With hybrid DFT (HSE06), we obtain for an O atom (bonded to 3 Al at 1.77 to 1.79 Å; 1.7 Å from the defect's centre; 3.7 Å into the amorphous Al2O3 from the interface) at an O vacancy with added H (charge +3; 3.7 Å into the amorphous Al2O3 from the interface) in a stack of a-Al2O3/a-InGaZn4O7 stack (remark: one small model of the interface; includes a wider rearrangement of the stack; atoms move off their sites; the passivant doesn't stay bonded at the defect; a lower structure may be missing) a ground-state intrinsic atomic orbital charge q_IAO of O of -0.90 e.
With r²SCAN+rVV10//rev-vdW-DF2, we obtain for the reaction Si2H6* → 2 SiH3* on Ni-terminated δ-Ni2Si(100) (axes b < a < c) precovered with 2.9 PF3 per nm² (1.05 nm² cell) (remark: the same calculation in rev-vdW-DF2 missed its lab check on clean surfaces' barriers; the layer rearranges into a higher form than its reference, and a lower one may exist; the barrier may be too high, as the path starts above the reactants' lowest state; the saddle has no imaginary mode on a rigid slab; the barrier may be too low, as DFT didn't follow the whole path; an earlier saddle may be higher) a reverse barrier height, Eb,rev, from products at infinite separation on the surface of 1.60 eV.
Calculations on the (P_Ge + Sn_Ge) complex in Ge (at the measured lattice, charge +1, atom: Sn with 1 P at 2.56 Å and 3 Ge at 2.59 to 2.60 Å, part of the defect) with DFT (r2SCAN) yield a net Bader charge on Sn in the ground state of 0.47 e.
Calculations on a surface Ir atom (bonded to O and 9 Ir, and to Si of the adsorbate; 1.2 Å below the adsorbate-free surface's top heavy atom) beside intact adsorbed SiBr4 on Ir(111) surface with a 1/4 ML (2×2) oxygen overlayer in fcc hollow sites (coverage 0.98 per nm²) with PBEsol ΔSCF on r²SCAN+rVV10 geometries (remark: its lab check passed, but had no case like this; at best metastable, as a reacted form is lower) yield an Ir 4f7/2 binding energy (referenced to the Fermi level, calibrated to one measured line) of 60.61 eV and an Ir 4f7/2 core-level shift with respect to the substrate line of -0.20 eV.